Calculated properties

Within r²SCAN, the (111̄) surface of Na₂TiNbSi₂O₈(PO₄) [Cc] (remark: may be polar) is found to have a surface energy of 1.03 J/m2.

The (100) surface of PbTi₃O₇ [P2₁/m] was studied in r²SCAN, where its surface energy equals 0.64 J/m2.